{"compound": "amorphous phase of In-Ga-Zn-O with 1:1:4 cation stoichiometry", "system": "O atom (bonded to 2 In and 1 Zn at 1.96 to 2.08 Å), defect-free quenched configuration #4", "method": "LAK on r²SCAN geometries", "remark": "such values missed their lab check; a learned potential made the glass", "electric quadrupole coupling constant C_Q of the O-17 nucleus [MHz]": 5.40}
{"compound": "gaseous triisopropoxooxovanadium (VO(OiPr)3)", "system": "C atom (bonded to 3 H and C; one of 6 alike), molecule in vacuo", "method": "HSE06 ΔSCF on r²SCAN+rVV10 geometries", "remark": "its lab check passed, but lacked some of these elements", "vacuum-referenced C 1s core-level binding energy calibrated against one experimental peak [eV]": 290.34, "shift in C 1s core ionisation energy relative to carbon attached to 4 H in CH₄ gas [eV]": -0.50}
{"compound": "gas-phase dissociative electron attachment e⁻ + GeMeI3 → GeMeI2⁻ + I", "method": "ωB97M-V//ωB97X-D3(BJ)", "remark": "not checked against measurements", "thermochemical threshold E_th(0 K) [eV]": -0.61}
{"compound": "SiO₂ (amorphous, 4.1 surface F per nm²)", "system": "tricarbonyl(trimethylenemethane)ruthenium adsorbed, simulation cell cross-section 1.45 nm²", "method": "transition-state theory on optB88-vdW//r²SCAN+rVV10", "remark": "not checked against measurements; one patch of a glass that a learned potential made; the slab has a lower form", "Arrhenius E_a for molecular desorption at 250 °C [eV]": 0.79, "base-10 logarithm of the rate constant for desorption of the intact molecule in s⁻¹ at 150 °C": 7.8, "base-10 logarithm of the rate constant for desorption of the intact molecule in s⁻¹ at 250 °C": 9.6, "base-10 logarithm of the rate constant for desorption of the intact molecule in s⁻¹ at 350 °C": 10.8, "base-10 logarithm of the rate constant for desorption of the intact molecule in s⁻¹ at 450 °C": 11.7}
{"compound": "gas-phase proton-transfer reaction SiHCl₃ + H₂O₂ → SiCl₃OOH + H₂", "method": "transition-state theory with Eckart tunneling on PBE0-D3(BJ)//ωB97X-D3(BJ)", "remark": "the same calculation in ωB97M-V missed its lab check on rates", "log10(k_∞/cm³ molecule⁻¹ s⁻¹) at 100 °C": -31.7, "log10(k_∞/cm³ molecule⁻¹ s⁻¹) at 200 °C": -28.1, "log10(k_∞/cm³ molecule⁻¹ s⁻¹) at 300 °C": -25.7, "log10(k_∞/cm³ molecule⁻¹ s⁻¹) at 400 °C": -24.0}
{"compound": "Si", "system": "In_Si–V_Si pair, charge -2, spin 1/2, about C2h symmetry, nucleus: Si with 4 Si at 2.35 to 2.37 Å, 2.35 Å from the atom with the most spin, mean of 4 alike", "method": "r²SCAN on HSE06 geometries", "net unpaired spin inside the atomic Voronoi polyhedron [electrons]": 0.017}
{"compound": "InGaZnO₄", "space_group": "P2/m, no. 10", "system": "V_Zn, cation-ordered structure, total magnetic moment 0 μB for q = 0 and 1 μB for q = -1, metastable configuration at q = 0", "method": "DD-r²SCAN", "remark": "one charge is never the lowest (negative U); may be a broken-symmetry spin state; the carrier changes its orbital on the way; from an extrapolated curve; such barriers missed their lab check, and real ones can be far lower", "hole capture barrier E_b (classical, CCD, initial charge state q = -1) [eV]": 0.03}
{"compound": "amorphous MoO₃ slab with a surface OH density of 4.1 per nm², modeling the native oxide on molybdenum", "system": "reaction O-H* + Ru(dmpd)2 → O-Ru(dmpd)* + Hdmpd (Ru(dmpd)2 = bis(2,4-dimethylpentadienyl)ruthenium), at a gas pressure of 10 Pa, in a 1.46 nm² simulation cell", "method": "transition-state theory on optB88-vdW//r²SCAN+rVV10", "remark": "r2SCAN+rVV10 missed its lab check on sticking probabilities; a structure isn't fully relaxed; an upper limit; from a constrained structure, not a true saddle; includes a surface proton's move; its electronic state is in doubt; one patch of a glass that a learned potential made; with estimated vibrations", "activation energy for reaction out of the adsorbed state from the Arrhenius equation at 250 °C [eV]": 1.53, "decadic logarithm of the rate coefficient in s⁻¹ for reaction out of the adsorbed state at 250 °C": -2.1}
{"compound": "aqueous-phase silicon–nitrogen bond scission by HF with H₃O⁺ participation in silicon oxynitride modeled as the Si(NHSiH₃)(OSiH₃)(OH)-NHSiH₃ cluster", "system": "with 3 extra water molecules treated explicitly, 1 mol L⁻¹ preassembled etchant, via an associative pathway", "method": "r²SCAN-D4/SMD//B3LYP-D4", "remark": "this method missed its lab check", "Gibbs free energy change from the separated reactants to the product complex at 25 °C [kJ/mol]": -69.0}
{"compound": "ionization equilibrium [TaF₅(OH)]⁻ ⇌ H⁺ + [TaOF₅]²⁻ in water", "method": "ωB97M-V/SMD//B3LYP-D4 with 12 explicit outer waters plus a DLPNO-CCSD(T) correction found without them", "remark": "the same calculation in ωB97M-V/SMD missed its lab check; the method's mean absolute error on like measurements is 1.9 log units", "pKa value at 25 °C": 3.6}
{"compound": "gaseous CH2OMe", "system": "name: methoxymethyl radical", "method": "PBE0-D3(BJ)//ωB97X-D3(BJ)", "remark": "not checked against measurements", "IP_vert [eV]": 7.77, "adiabatic electron affinity (AEA) for forming the rearranged anion [eV]": 1.71, "vertical detachment energy of the rearranged anion [eV]": 1.62}
{"compound": "aqueous conversion of [Ag(NO3)(H2O)3] (distorted tetrahedral, singlet, ligand bound by 1 O) to [Ag(NO3)(H2O)2] (seesaw, singlet, ligand bound by 2 O)", "system": "balanced by liquid water; ligand, in any protonation state: nitrate", "method": "ωB97M-V/SMD//B3LYP-D4 with no outer waters", "remark": "not checked against measurements", "ΔG⦵ at 25 °C [kJ/mol]": -9.4}
{"compound": "dissociation of Mo(C₆H₆)₂* into Mo(C₆H₆)* and C₆H₆* on the Mo(110) surface precovered with C₆H₆ at 1.1 nm⁻²", "system": "cell cross-section 1.75 nm^2", "method": "harmonic transition-state theory on optB88-vdW//rev-vdW-DF2", "remark": "the same calculation in rev-vdW-DF2 missed its lab check on clean surfaces' barriers; the barrier may be too high, as the path starts above the reactants' lowest state; a lower path, on which other bonds change too, may exist; the path may rise further; any barrier to entering the layer is left out; only an estimate, as no saddle converged; may be too fast, as any rise to the separated fragments isn't counted", "log10 of the reactive sticking coefficient at 300 °C, neglecting site blocking by the layer": -2.6}
{"compound": "clean Ru(0001)", "system": "surface Ru atom (bonded to 9 Ru, and to N of the adsorbate; 0.1 Å above the adsorbate-free surface's top heavy atom; one of 2 alike) beside intact adsorbed Ta(NMe2)5, adsorbed at a surface density of 0.99 × 10¹⁴ per cm²", "method": "RPBE ΔSCF on r²SCAN+rVV10 geometries", "remark": "its lab check passed, but had no case like this; at best metastable, as a reacted form is lower", "Ru 3d5/2 BE (vs. E_F, one-point calibration to experiment) [eV]": 279.79, "Ru 3d5/2 core-level shift with respect to the substrate line [eV]": -0.20}
{"compound": "Pca2₁ Hf₀.₅Zr₀.₅O₂ with 6.25% Ge on the cation sites", "system": "(111) film, -1% biaxial strain, one Hf₁₅Zr₁₅Ge₂O₆₄ SQS", "method": "r²SCAN+rVV10", "effective number of nearest neighbors of Ge": 5.5, "mean bond distance of Ge to its bonded neighbours [angstrom]": 1.911, "effective number of nearest neighbors of Hf": 6.5, "mean bond distance of Hf to its bonded neighbours [angstrom]": 2.114, "effective number of nearest neighbors of Zr": 6.6, "mean bond distance of Zr to its bonded neighbours [angstrom]": 2.131}
{"compound": "monoclinic Hf₀.₅Zr₀.₅O₂, space group P21/c, with La on 12.5% and Nb on 12.5% of cation sites", "system": "zero external stress, random alloy modelled by one Hf₁₂Zr₁₂La₄Nb₄O₆₄ SQS", "method": "HSE06 on r²SCAN+rVV10 geometries", "remark": "not checked against measurements", "calculated energy band gap (counting any defect levels) [eV]": 4.37}